According to r²SCAN, GdAlSiO [R-3m] has a bulk modulus K of 96 GPa.